When the point defect Ga_Pt (site 1 of 2) in a sheet of hafnium titanium platinum selenide HfTiPt2Se8 (1 in 4) is calculated with rMS-RPBEl, the work function is 5.4 eV.
When the neutral point defect Al_Cu (next to 5 Al and 3 Ni) in Pt-Ni-Cu-Al compound Pt2NiCu2Al7 [Cm] (36-atom cell) is calculated with PBEsol (remark: doubtful), the density of states within about 0.4 eV of the Fermi level is 0.430 states/eV per atom.
We ran LDA on the neutral point defect Sn_i in K-Cd-Sn compound K2CdSn [Cmcm] (32-atom cell, from the pure elements) (remark: doubtful: it includes the strain energy of another functional's geometry) and found that its defect formation energy is 0.7 eV.
When the neutral point defect Rh_Hf in Hf-Ru-Rh-In compound HfRuRhIn [F-43m] (32-atom cell, from the pure elements) is calculated with optB88-vdW (remark: doubtful: it includes the strain energy of another functional's geometry), the defect formation energy is 3.0 eV.
When the neutral point defect Ni_Al (site 3 of 3) in Sc-Ni-Al compound Sc2NiAl8 [P4/mmm] (44-atom cell) is calculated with TASK, the density of states within about 0.4 eV of the Fermi level is 0.272 states/eV per atom.
When the InSeO3F(100) surface [P21/m] (8.4 Å film) is calculated with SevenNet-0 (machine-learned potential), the surface energy is 0.3 J/m².
When the point defect Pb_Al (site 3 of 3) in Al4CO4 [Cmc21] (6.25% Pb) is calculated with optB88-vdW, the net spin moment of the cell is 1 μB and the largest spin moment on one atom is 0.269 μB.
When the zirconium titanium niobium nitride ZrTi4NbN6 [P3m1] is calculated with PBEsol, the density of states within about 0.4 eV of the Fermi level is 0.401 states/eV per atom.
We ran MACE-MPA-0 (machine-learned potential) on the Y-Rh-Cu compound Y2Rh3Cu [R-3m] and found that its shear modulus (Hill average) is 39.78 GPa, its Young's modulus (Hill average) is 107.8 GPa, its elastic constant C11 is 193.5 GPa, its elastic constant C12 is 105.2 GPa, its elastic constant C13 is 85.69 GPa and its elastic constant C33 is 182.3 GPa.
We ran r2SCAN on the (010) face of copper indium sulfide CuInS2 [Pna21] (11.6 Å film) and found that its surface energy is 0.5 J/m².
We ran r2SCAN on the point defect Re_Mg in wolframite-type WMgO4 [P2/c] (1 in 4) (remark: doubtful) and found that its largest spin moment on one atom is 1.027 μB.
We ran GW (G0W0 from PBE) on Zn4STeSe2 [Pm] and found that its onset of strong absorption (10 per μm) is 3.572 eV, its reflectance at 589 nm is 22.47 %, its refractive index at 589 nm is 2.803, its extinction coefficient at 589 nm is 0.027, its refractive index at 193 nm is 2.924 and its extinction coefficient at 193 nm is 2.658.
When the (110) face of Sc-Co-Sn compound Sc5Co4Sn [P4/mmm] (4.3 Å film) is calculated with HSE12s (remark: doubtful), the work function is 3.4 eV.
We ran PBEsol on Zn4SeTe2S [P1] and found that its volume is 24 Å³ per atom.
When the (110) face of platinum antimonide Pt3Sb2 [Ibam] (22.3 Å film) is calculated with HSE06, the work function is 4.6 eV.
When the neutral point defect Vac_Cd in cadmium lead arsenide CdPbAs2 [I-42d] (32-atom cell, from the pure elements) is calculated with LDA (remark: doubtful: it includes the strain energy of another functional's geometry), the defect formation energy is 2.5 eV.
We ran r2SCAN on the (11-20) surface of MgHfSn2 [R-3m] (8.3 Å film) and found that its work function is 3.9 eV.
We ran SevenNet-0 (machine-learned potential) on the (100) face of Mo-Al compound MoAl4 [I4/m] (6.5 Å film) and found that its surface energy is 1.5 J/m².
When the point defect Sb_V in magnesium vanadium oxide MgV2O4 [I41/amd] (1 in 8) is calculated with v2-sregTM, the density of states within about 0.4 eV of the Fermi level is 0.300 states/eV per atom, the spin polarisation near the Fermi level is 19.65 %, the net spin moment of the cell is 3.041 μB and the largest spin moment on one atom is 2.046 μB.
When the (10-11) surface of Li2CeN2 [P-3m1] (5.4 Å film) is calculated with PBEsol, the ionization potential is 3.3 eV.
We ran LDA on the point defect Hf_Ta (site 2 of 3) in Ta-Nb-W compound Ta2NbW3 [C2/m] (1 in 12) and found that its density of states within about 0.4 eV of the Fermi level is 0.765 states/eV per atom.
When the point defect Mg_Mn in Ti-Mn compound TiMn2 [Fd-3m] (1 in 16) is calculated with r2SCAN+rVV10 (remark: doubtful), the substitution energy is 0.4 eV.
We ran r2SCAN on the point defect I_S (site 4 of 4) in 8H-ZnS [P63mc] (12.5% I) and found that its lattice constant a is 3.836 Å, its lattice constant c is 26.43 Å, its mean distance from the doped site to its 4 nearest neighbours is 2.892 Å and its change in volume per atom is 7.587 %.
We ran r2SCAN on Nb substituting for Cr in CrNi6Sn [P4/mmm] (1 in 4) and found that its lattice constant a is 3.629 Å, its lattice constant c is 7.224 Å, its mean distance from the doped site to its 12 nearest neighbours is 2.543 Å and its change in volume per atom is 1.329 %.
When a neutral Tl interstitial in TlCrOsO6 [P312] (27-atom cell) is calculated with PBEsol, the largest shift of a host atom is 0.341 Å.
When the point defect W_Nb (5-fold site) in barium niobium oxide Ba2Nb5O9 [P4/mmm] (1 in 10) is calculated with HSE06, the substitution energy is 2.3 eV.
When a neutral Al-on-Ge antisite in FeAlGe [I4mm] (27-atom cell) is calculated with v2-sregTM, the density of states within about 0.4 eV of the Fermi level is 0.172 states/eV per atom, the spin polarisation near the Fermi level is 88.02 %, the net spin moment of the cell is 8.016 μB and the largest spin moment on one atom is 1.083 μB.
When the point defect Pd_Cu in stannite-type SnCdCu2Se4 (1 in 8) is calculated with Hartree-Fock (remark: doubtful), the net spin moment of the cell is 1 μB and the largest spin moment on one atom is 0.907 μB.
When vanadium at the Ti position in lanthanum titanium aluminum germanide LaTiAlGe2 [I-4m2] (1 in 5) is calculated with HSE06, the substitution energy is 0.2 eV.
We ran HSE06 on the (110) face of mercury antimonide HgSb2 [I41/amd] (6.2 Å film) and found that its theoretical band gap is 0.0 eV.
We ran SOGGA on the point defect Pb_Si (4-fold site) in lanthanum titanium rhodium silicide La2TiRh4Si3 [C222] (1 in 9) and found that its density of states within about 0.4 eV of the Fermi level is 0.696 states/eV per atom.
When the (10-10) surface of TaWN [P31m] (4.5 Å film) is calculated with MACE-MPA-0 (machine-learned potential), the surface energy is 2.2 J/m².